Simulation summary

Q: What does MS2 give for Al3PAsSb in P3m1, no. 156 ((11-20)-plane biaxial strain: +2.4%, cell clamped out of plane)?
A: The calculated electronic band gap is 0.82 eV.

Task: estimate the HSE result for ordered In0.8Ga0.2Sb in Imm2, no. 44 (-1.2% isotropic strain within the (001) plane).
Answer: calculated electronic band gap 0.32 eV
Experimentally, unstrained In0.8Ga0.2Sb (alloy, F-43m) has a band gap of 0.23 eV (polycrystal, 300 K, electrical and optical).

Q: What does PBEsol0 give for ordered In0.2Sc0.2Ga0.2Al0.4N in Cm, no. 8?
A: The calculated electronic band gap is 3.98 eV.

Task: estimate the HISS+SOC result for In3SbSe2 in Fmmm.
Answer: calculated electronic band gap 0.00 eV